Simulation summary

Crystal, System, Method, Remark, Segregation energy from a substitutional site in bulk Al3Sc (negative if bound) (most stable site) [eV]
S on an Al site at the Σ3 (112)[1-10] symmetric tilt grain boundary of L1_2-ordered Al3Sc, solute coverage of one atom per 1.64 nm², DFT-r2SCAN, not checked against measurements, -1.53